Calculated properties

Q: What does SevenNet-l3i5+D3(BJ) (machine-learned potential) give for Y2O2Te (I4/mmm)?
A: The lowest optical phonon at the zone centre (negative if imaginary) is 65.20 cm⁻¹.

Q: What does MACE-MPA-0 (machine-learned potential) give for Ge3 Ir1 La1 (I4mm, no. 107) (at 2 GPa)?
A: The lowest optical phonon at the zone centre (negative if imaginary) is 85.85 cm⁻¹.

Task: estimate the PET-OMat-S (machine-learned potential) result for Ge2 Ru1 (Fm-3m, no. 225) (on the lattice of RuCu2).
Answer: lowest optical phonon at the zone centre (negative if imaginary) 211.3 cm⁻¹

Q: What does r2SCAN give for Ge1 O12 Si2 Sn3 (P2, no. 3) (at 2.5 GPa)?
A: The lowest optical phonon at the zone centre (negative if imaginary) is 59.29 cm⁻¹.

Task: estimate the PBEsol result for Mg6SeTe5 (Cmmm) (+2.4% biaxial strain in the (001) plane, other dimensions held).
Answer: lowest optical phonon at the zone centre (negative if imaginary) -77.17 cm⁻¹

Q: What does rVV10 give for niobium oxytribromide (C2/m, no. 12) (on the lattice of PaOBr3)?
A: The lowest optical phonon at the zone centre (negative if imaginary) is 14.77 cm⁻¹.

Task: estimate the GFN1-xTB (tight binding) result for 2H-silicon carbide (+1% biaxial strain in the (11-20) plane).
Answer: lowest optical phonon at the zone centre (negative if imaginary) 234.6 cm⁻¹

Q: What does PBE give for ordered In0.5Al0.5N (Pmn21, no. 31) (at 1.5 GPa)?
A: The lowest optical phonon at the zone centre (negative if imaginary) is 99.63 cm⁻¹.

Task: estimate the PBEsol result for antiperovskite Ca3SnO (Pm-3m, no. 221) (+4.5% shear strain between [001] and [110]).
Answer: lowest optical phonon at the zone centre (negative if imaginary) 102.2 cm⁻¹

Task: estimate the PBE result for a nanosheet of tungsten ditelluride (-0.8% uniaxial strain in its plane, at right angles to a shortest lattice vector).
Answer: lowest optical phonon at the zone centre (negative if imaginary) 118.2 cm⁻¹

Q: What does PET-OMat-S (machine-learned potential) give for Al2 In4 N3 P3 (Cm, no. 8)?
A: The lowest optical phonon at the zone centre (negative if imaginary) is 72.37 cm⁻¹.

Task: estimate the PET-MAD-S 1.6 (machine-learned potential) result for Sn3C2Ge (I-4m2).
Answer: lowest optical phonon at the zone centre (negative if imaginary) 47.24 cm⁻¹